Formula; Symmetry; Case; Theory; Remark; Result; observed
NaCO2; P21/c; (001) surface, 20.8 Å film; DFT-PBEsol; doubtful; work function φ 4.44 eV; -
rhombohedral magnesium aluminum antimonide Mg4AlSb; R-3m; -; DFT-PBEsol; without LO-TO splitting; maximum zone-center phonon frequency (no LO-TO splitting) 313 cm^-1; -
WTi3O8; Cmmm; Bi substituting for Ti (site 1 of 2), 1 in 6; DFT-r2SCAN; -; "density of electronic states g(E) within roughly 0.4 eV on either side of the Fermi level 0.239 states/eV per atom; electron spin polarization in an energy window around EF 61.18 %; net magnetic moment of the simulation cell (spin only) 2.974 μ_B; largest local spin magnetic moment μ_spin 0.401 μ_B"; -
rhombohedral hafnium tantalum carbide HfTaC2; R-3m; substitutional fluorine impurity at the carbon site, 1 in 14; DFT-PBE; -; "lattice constant a 3.231 Å; unit cell dimension c 15.90 Å; mean dopant-site bond length (CN = 6) 2.460 Å; ΔV/V (per-atom volumes) 1.369 %"; -
tetragonal tungsten rhenium oxide WReO6; P4/mmm; -; BLYP; doubtful; density of electronic states g(E) within roughly 0.4 eV on either side of the Fermi level 0.172 states/eV per atom; -
tetragonal zinc chloride ZnCl2; I-42d; -; HSE06@PBE; -; calculated smallest valence-to-conduction band gap at the same k-point 5.643 eV; -
trigonal titanium tantalum nitride TiTaN2(10-10) surface; P-3m1; 10.2 Å film; r²SCAN+SOC; -; work function φ 4.13 eV; -
orthorhombic cobalt tungsten phosphide CoWP; Pnma; -; DFT-PBE; -; average volume per atom 12.2 Å3/atom; -
SnGe4Te5; Cm; -; DFT-PBE; doubtful; effective mass of electrons 0.26 mₑ; -
luzonite-type InGa3P4; -; -; DFT-PBEsol; doubtful; static dielectric constant 13.3; -
tetragonal lithium gallium aluminum telluride Li2GaAlTe4; I-4; neutral aluminum-site vacancy, 32-atom cell; DFT-PBE; doubtful; net magnetic moment of the simulation cell (spin only) 0.917 μ_B; -
beta-Ge3N4; -; substitutional carbon impurity at the nitrogen site (site 2 of 2), 12.5% C; DFT-PBEsol; doubtful; "net magnetic moment of the simulation cell (spin only) 0.111 μ_B; largest local spin magnetic moment μ_spin 0.058 μ_B"; -
rhombohedral PdAu intermetallic; R-3m; neutral gold-site vacancy, 32-atom cell; DFT-PBE; -; density of electronic states g(E) within roughly 0.4 eV on either side of the Fermi level 0.733 states/eV per atom; -
monoclinic Ga2S2Se; Cc; -; PBE+D2; doubtful: it includes the strain energy of another functional's geometry; heat of formation -0.68 eV/atom; -
trigonal Ga2SeS; P3m1; ultrathin sheet, 1 layer; RPBE+D3; doubtful; ionisation energy 6.11 eV; -
L10 PtMn(110) surface; -; 10.1 Å film; DFT-r2SCAN; not the ground state; "density of electronic states g(E) within roughly 0.2 eV on either side of the Fermi level 0.511 states/eV per atom; electron spin polarization in an energy window around EF -36.71 %; largest local spin magnetic moment μ_spin 4.275 μ_B"; -
rhombohedral CdZnAl3GaO8; R3m; -; DFT (LDA); -; effective mass of electrons 0.31 mₑ; -
cubic Ta(110) surface; Im-3m; 11.6 Å film; DFT (LDA); doubtful: it includes the strain energy of another functional's geometry; surface energy σ 2.66 J m⁻²; Ta (bcc, Im-3m): mean surface energy 2.8 J/m²
orthorhombic hafnium silicide HfSi2(100) surface; Fddd; 3.8 Å film; DFT-PBE; -; "average distance from each atom to its closest neighbor 2.534 Å; extent of the slab's atomic coordinates along the surface normal 2.352 Å; minimum nearest-neighbour distance 2.481 Å"; -
Li2FeCoO4; R-3m; Cd substituting for Li, 1 in 8; DFT-PBEsol; -; "lattice constant a 2.836 Å; unit cell dimension c 28.62 Å; mean dopant-site bond length (CN = 6) 2.210 Å; ΔV/V (per-atom volumes) 4.984 %"; -
alpha-quartz SiO2; P3121; (0001) surface, 9.2 Å film; DFT-r2SCAN; doubtful: it includes the strain energy of another functional's geometry; surface energy σ 2.50 J m⁻²; SiO2 (quartz, P3121): mean surface energy 0.78 J/m² (powder)
Na2Se2S; Cmc21; -; HSE03; -; calculated band gap Eg 1.42 eV; -
trigonal IrCo3Ni2 intermetallic; P-3m1; -; PET-OMat-S (machine-learned potential); -; average volume per atom 11.7 Å3/atom; -
cubic manganese germanide MnGe(001) surface; P2_13; 9.4 Å film; DFT-PBEsol; -; "average distance from each atom to its closest neighbor 2.412 Å; extent of the slab's atomic coordinates along the surface normal 7.976 Å; minimum nearest-neighbour distance 2.377 Å"; -